interstitial O near the a-HfO$_2$/a-Al$_2$O$_3$ interface, 5.5 Å from interface 1 in a-Al$_2$O$_3$, coordinated by 1 Al and 1 O in the +1 charge state and by 3 Al in the -2 charge state by HSE06 hybrid DFT (remark: one site in one model; this method missed its lab check) → Fermi-contact term A$_{iso}$ for O-17, atom of highest spin density, q = -1 -43.9 MHz